Computed values

Crystal	System	Method	Remark	Result
low quartz (SiO₂)	Cᵢ center, charge -1, spin 1/2, about C1 symmetry, nucleus: O with 2 Si at 1.61 to 1.63 Å, 2.87 Å from the atom with the most spin, the higher in isotropic coupling's size of 2 such	HSE06 hybrid DFT	-	¹⁷O Fermi contact term -6.07 MHz; ¹⁷O dipolar hyperfine coupling T (A∥ = a_iso + 2T) -3.21 MHz; ¹⁷O quadrupolar coupling constant C_Q -5.04 MHz; quadrupole asymmetry parameter 0.27; Voronoi spin population of the atom 0.020 electrons; local s-channel spin population (PAW-sphere projection) 0.001 electrons
monoclinic HfO₂	Moᵢ center, charge -3, spin 1/2, about C1 symmetry, nucleus: O with 3 Hf at 2.01 to 2.14 Å, 3.1 Å from the atom with the most spin	r2SCAN on HSE06 geometries	this charge is never the stable one; in a test radical the isotropic part was over 25% off the all-electron value	¹⁷O Fermi contact term -20.9 MHz; ¹⁷O dipolar hyperfine coupling T (A∥ = a_iso + 2T) -5.85 MHz